Computed values

When P substituting for Te (site 1 of 2) in Sc5BiTe4 (C2/m) (1 in 12) is calculated with r²SCAN, the electronic DOS in a window of about ±0.4 eV centered on the Fermi energy is 0.605 states/eV per atom. We ran r²SCAN on Cu substituting for Mn (next to 8 Mn) in Mn3Si (Fm-3m) (1 in 24) (remark: doubtful) and found that its electronic DOS in a window of about ±0.4 eV centered on the Fermi energy is 0.702 states/eV per atom, its spin polarization near the Fermi level is -5.40 %, its total magnetic moment per cell is 18.05 μB and its largest local magnetic moment (spin contribution) is 3.644 μB. We ran r²SCAN on V<sub>S</sub><sup>×</sup> (next to 1 Al, 1 Cu and 2 Ti) in orthorhombic CuAlTiS<sub>4</sub> (Imma, #74) (28-atom supercell) and found that its electronic DOS in a window of about ±0.4 eV centered on the Fermi energy is 0.340 states/eV per atom. When orthorhombic Fe<sub>3</sub>O<sub>4</sub> (Amm2, #38) is calculated with r²SCAN, the electronic DOS in a window of about ±0.4 eV centered on the Fermi energy is 0.298 states/eV per atom and the largest local magnetic moment (spin contribution) is 3.805 μB. In the lab, Fe3O4 (Fd-3m) shows an ordered moment of 4 μB (powder, for Fe, 298 K, A (tetrahedral) site, room temperature uncertain).